Computed values

| formula | system | method | remark | log10 of the site-normalised net rate (s⁻¹) at 150 °C, parallel reactions not considered | log10 of the site-normalised net rate (s⁻¹) at 250 °C, parallel reactions not considered | log10 of the site-normalised net rate (s⁻¹) at 350 °C, parallel reactions not considered |
|---|---|---|---|---|---|---|
| amorphous HfO2 with 6.7×10¹⁴ OH/cm² | reaction HfCl4 → HfCl3* + Cl* at a full inhibitor layer of benzoic acid (bound by PhCOOH + OH* → C7H5O2* + H2O; 5.0 per nm²), 1.19 nm² supercell, gas pressure 10 Pa | transition-state theory on ωB97M-V//r2SCAN+rVV10 | not checked against measurements; a higher saddle may lie on the way; one patch of a glass that a learned potential made; the product can fall back, so it assumes a further step that takes 1 s; with estimated vibrations | -31.7 | -28.2 | -25.9 |